* Ta3W5C3N5 (Pm), neutral N vacancy (site 2 of 5), 32-atom cell, from the pure elements: TM (remark: doubtful: it includes the strain energy of another functional's geometry) defect formation enthalpy ΔH_f 1.2 eV
* tetragonal Mo8W (I4/mmm, #139), neutral V_Mo (next to 8 Mo), supercell of 27 atoms, under tungsten-rich conditions: r2SCAN (remark: doubtful) defect formation enthalpy ΔH_f 3.2 eV